Computed values

monoclinic hafnium oxide, complex formed by carbon replacing oxygen and an oxygen vacancy, most stable geometry for each charge state by r²SCAN (remark: not checked against measurements) -> relaxation volume in charge state -1 with the Fermi level at the valence band maximum 6.3 Å^3, charge-state -1 relaxation volume, Fermi level pinned to the conduction band edge 5.4 Å^3
silicon-I, complex formed by substitutional platinum and a vacancy, most stable geometry for each charge state by DD-r2SCAN -> relaxation volume in charge state -2 with the Fermi level at the valence band maximum -40.4 Å^3, charge-state -2 relaxation volume, Fermi level pinned to the conduction band edge -34.9 Å^3, dE_f/dε_∥ ((001) biaxial strain, tension positive, charge state -2, EF = E_VBM) 315 meV/%, rate of change of the formation energy with uniaxial-stress tensile strain along [110], q = -2, Fermi energy at the valence band edge, lowest value over orientations 70 meV/%, maximum strain derivative of the defect formation energy over orientations, uniaxial tension along [110], charge state -2, Fermi level at the VBM 225 meV/%